{"formula": "K2S2O4ClF", "sg": "Pm", "case": "uniaxially strained by -2% along [100]", "xc": "PBEsol", "elastic strain energy [meV per atom]": 1.080, "uniaxial normal stress (compression negative) [GPa]": -0.722}
{"formula": "PtNi3Si4", "sg": "Pm", "case": "+0.75% biaxial strain in the (001) plane", "xc": "GFN1-xTB (tight binding)", "remark": "doubtful: it relaxed to a cell whose proportions differ from the given one's by over 8%", "elastic strain energy [meV per atom]": 0.387, "average in-plane stress (tensile positive) [GPa]": 0.708}
{"formula": "GeSi3O8", "sg": "C2/m", "case": "uniaxially strained by +2% along [001]", "xc": "PET-MAD-S 1.6 (machine-learned potential)", "elastic strain energy [meV per atom]": 3.085, "uniaxial normal stress (compression negative) [GPa]": 5.848}
{"formula": "Fe2CoPd5", "sg": "P4/mmm", "case": "+1.5% biaxial strain in the (100) plane, other dimensions held", "xc": "PET-OMat-S (machine-learned potential)", "elastic strain energy [meV per atom]": 6.938, "average in-plane stress (tensile positive) [GPa]": 5.006}